## indium vacancy near the interface of (110)-oriented In0.5Ga0.5As with Al2O3, 2.6 Å into In0.5Ga0.5As from interface 2, lower (110) face of In0.5Ga0.5As against Al2O3, site bonded to 4 As
r²SCAN results
remark: one site in one model; one charge is only metastable; the defect moves or rebonds away from this site; includes a wider rearrangement of the stack; not converged with the cell's size; an unsure charge correction; the same calculation in HSE06 missed its lab check
transition level above valence band of In0.5Ga0.5As (+1/-1): -0.47 eV